Computed values

compound, symmetry, theory, computed smallest valence-to-conduction band separation at the same k-point [eV]
monoclinic Rb3MnO4, P2_1/m, r²SCAN+U, 2.32
rhombohedral BaPtH6, R-3m, hybrid DFT (HSE06), 4.09